{"compound": "(010)-oriented Na₂SO₄-V surface", "system": "slab thickness = 9.8 Å", "method": "rSCAN", "theoretical band gap [eV]": 5.17}
{"compound": "HfSe2", "space_group": "P21/c", "system": "(001) surface, 13.2 Å film", "method": "DFT (PBEsol)", "remark": "doubtful: it includes the strain energy of another functional's geometry", "surface energy [J/m²]": 0.67}
{"compound": "Ta3B2", "space_group": "P4/mbm", "system": "neutral B vacancy, 30-atom cell, B-rich", "method": "DFT (PBE)", "formation energy [eV]": 3.32}
{"compound": "Ge₂SiN₄", "space_group": "Cc", "system": "neutral Ge antisite on the Si site, 28-atom supercell, referenced to the pure elements", "method": "MACE-MPA-0 (machine-learned potential)", "formation energy [eV]": 2.25}